r2SCAN predicts that orthorhombic SrAg3Au in Cmcm, no. 63 has a real part of the dielectric function at 633 nm of -9.0 and an imaginary part of the dielectric function at 633 nm of 12. r2SCAN predicts that cubic Ca4Rh7Sn6 in Im-3m, no. 229 has a real part of the dielectric function at 633 nm of -0.64 and an imaginary part of the dielectric function at 633 nm of 20. r2SCAN predicts that cubic Ba3Pd4Cu4 in I-43m, no. 217 has a real part of the dielectric function at 633 nm of -3.5 and an imaginary part of the dielectric function at 633 nm of 21. r2SCAN predicts that monoclinic Pd2AgGa8 in C2/m, no. 12 has a real part of the dielectric function at 633 nm of -18 and an imaginary part of the dielectric function at 633 nm of 31.